First-principles data

pristine rhodium (111) substrate, surface Rh atom (bonded to H and 9 Rh; level with the adsorbate-free surface's top heavy atom; one of 2 alike) beside the adsorbed product of the step NH3 → NH2* + H* (NH3 dissociates at a bond to H), coverage 1.01 per nm²
functional: PBEsol ΔSCF on r2SCAN+rVV10 geometries
remark: the product may have lower forms
binding energy of the Rh 3d5/2 photoemission line (zero at the Fermi level, calibrated using one measured line): 306.76 eV
Rh 3d5/2 binding energy shift relative to the substrate peak: -0.46 eV